First-principles data

According to a collision-limit estimate on r2SCAN-D4//PBE0-D3(BJ), the gas-phase reaction MoCl3(NMe2)2 → MoCl2(NMe2)2 + Cl (remark: not checked against measurements; a ground state's spin is unsure; the program warned about an electronic state) has a log10 of an upper bound on the high-pressure rate constant in s⁻¹ at 200 °C of -18.6, a log10 of an upper bound on the high-pressure rate constant in s⁻¹ at 300 °C of -12.6 and a log10 of an upper bound on the high-pressure rate constant in s⁻¹ at 400 °C of -8.3. At the scalar-relativistic r2SCAN level, an isolated pair of neutral Ba and Hg atoms (lowest electronic state found, spin-unrestricted) shows an expectation value of the total spin-squared operator S² at r = 2.6 Å of 2.01, an expectation value of the total spin-squared operator S² at r = 2.8 Å of 2.01, an expectation value of the total spin-squared operator S² at r = 3 Å of 2.01, an expectation value of the total spin-squared operator S² at r = 3.25 Å of 0.49 and an expectation value of the total spin-squared operator S² at r = 3.5 Å of 0.43. At the rev-vdW-DF2 level, adsorbed NH2NH on Rh(211) shows a shortest adsorbate-to-substrate N–Rh bond distance of 2.08 angstrom, an adsorbate N–H bond length of 1.03 angstrom and a N-N bond length of the adsorbed species of 1.45 angstrom. At the CCSD(T)//ωB97X-D3(BJ) level, the gas-phase dissociative ionization e⁻ + Mg(NEtMe)(OH) → Mg(NEtMe)⁺ (rearranged) + OH + 2 e⁻ (remark: not checked against measurements) shows a thermochemical threshold E_th(0 K) of 11.38 eV. According to r2SCAN-D4//rev-vdW-DF2, the sublimation Zn2(C9H18NS2)4(s) → Zn2(C9H18NS2)4(g) (C9H18NS2 has SMILES CCCCN(CCCC)C(=S)[S-]) (molecular crystal, space group P21/c, 4 formula units per primitive cell, an ordered model of a disordered crystal) (remark: the same calculation in rev-vdW-DF2 missed its lab check on differences between like compounds) has a static-lattice sublimation energy of 281.5 kJ mol⁻¹, a sublimation enthalpy at 298 K, estimated as the static lattice energy magnitude minus 2RT of 276.5 kJ mol⁻¹ and a D4 dispersion correction to the static sublimation energy of 174.6 kJ mol⁻¹. According to PBEsol on r2SCAN+rVV10 geometries, wurtzite AlN with P replacing N at the 180° domain wall on (10-10) (IDB* boundary (zigzag), defect carrying charge 0, sheet density of one defect per 93 Å²) (remark: not checked against measurements) has a defect binding energy at the domain wall, where positive values favour binding of 0.027 eV and an energy difference between the two domains (absolute value) of 0.000 eV. According to LDA, wurtzite Al0.67Sc0.33N co-doped with Zn (2.08% of cation sites) and Hf (2.08% of cation sites) (σ = 0, single SQS configuration, Al30Sc16HfZnN48) (remark: not checked against measurements) has an a-axis lattice constant of 3.261 angstrom and a unit-cell parameter c of 4.915 angstrom. At the PBEsol level, an Os-rich APB in CsCl-structure OsAl, boundary plane (1 0 0), APB vector 1/2[1 -1 1] (remark: not checked against measurements) shows an E_APB with the Al chemical potential fixed at its elemental value of 1.724 J/m2. According to PBEsol, anatase-type TiO2 doped with 2 Ti-site Sc and 2 O-site Cl per 8 formula units (most stable configuration found, fully relaxed cell, P1 symmetry, ideal anatase axes with a ≤ b) (remark: not checked against measurements) has an a-axis lattice constant of 3.757 angstrom, a lattice constant b of 3.831 angstrom, a c-axis length of 12.236 angstrom, a formula-unit volume of 43.68 Å³ and a largest deviation of α, β or γ from 90° of 7.1 deg. At the RPBE + Boltzmann transport with electron-phonon scattering level, BaHg [Pm-3m] (remark: the same calculation in r2SCAN missed its lab check) shows a resistivity due to electron-phonon scattering at 295 K of 25.8 μΩ-cm and a phonon-limited electron mean free path at 295 K, calculated as ρλ divided by the phonon-limited resistivity of 6.27 nm. At the HSE06 (partly with r2SCAN force constants) + T-matrix and Boltzmann transport level, a C_Hf center in monoclinic HfO2 [P21/c] (defect charge -4, off-center C resembling an interstitial next to a vacancy, scattering by free carriers excluded, 1e20 defects per cm³, mean over crystal directions) (remark: the same calculation in r2SCAN missed its lab check on dopants that give free carriers; the defect's scattering is probably a little low; the host's anharmonic force constants fit less well than usual) shows a κ_L reduction at 300 K of 35 % and an added lattice thermal resistivity Δ(1/κ_L) at 300 K of 41 m K/kW. At the HSE06 level, N_i-H_i in AlN (charge -1, spin 1/2, about Cs symmetry, nucleus: Al with 5 N at 1.92 to 1.99 Å, 1.94 Å from the atom with the most spin, mean of 2 alike) (remark: this charge is never the stable one; the isotropic part lacks core polarization) shows an isotropic component of the aluminum-27 hyperfine interaction of -26.5 MHz and a ²⁷Al dipolar hyperfine coupling b (A_∥ = a_iso + 2b) of 2.37 MHz.